Calculated properties

With r2SCAN meta-GGA, we obtain for Al2 In1 N4 Y1 (I-4) an elastic constant C33 of 169.7 GPa, an elastic constant C44 of 107.8 GPa, a VRH Poisson's ratio of 0.327, a polycrystalline P-wave velocity of 7.062 km/s, a shear sound speed (polycrystalline) of 3.580 km/s and a Debye temperature from elastic constants of 505.1 K.

Calculations on Cd3 Se2 Sn3 Te4 (C2/m) with DFT (PBEsol) yield a K0 of 53 GPa.

With WC, we obtain for Sn1 Ti1 (P6_3/mmc) an electronic density of states near the Fermi level (within about 0.2 eV) of 0.641 states/eV per atom and an avg. Fermi velocity vF of 2.897 10⁵ m/s.

With optB86b-vdW, we obtain for S1 Se2 Te3 Zn6 (C2) (remark: doubtful: it includes the strain energy of another functional's geometry) a formation energy per atom of -0.31 eV/atom.